Simulation summary

Crystal; Symmetry; Theory; E_f [eV per atom]
CdI; C2/m; r2SCAN+rVV10; -0.47
Ga5Ge3Te4; Pmn21; r2SCAN+rVV10; -0.25
NaNi3O6; Cm; r2SCAN+U; -1.03
silver sulfide bromide; R32; DFT-r2SCAN; -0.24
HfGe2N4; P-3m1; r2SCAN+rVV10; -0.73
ZrOSe; P4/nmm; DFT-r2SCAN; -2.63
K4MgCdO4; I222; DFT-r2SCAN; -1.58
TlVO3·H2O; P2_1; DFT-r2SCAN; -1.67